We ran HSE06 hybrid DFT on SrLi$_{2}$AsH [Cmcm] and found that its theoretical smallest direct gap is 2.170 eV.